DFT results

| crystal | space group | system | functional | result |
|---|---|---|---|---|
| Ti4Pt4GeSi3 | I-42m | neutral Cu interstitial, 24-atom cell | r2SCAN | largest atomic shift in the host crystal 0.090 Å |
| rhombohedral SrCa2Pt9 | R-3m | tantalum at the strontium position, site fraction 1/4 | r2SCAN | substitutional energy 2.47 eV |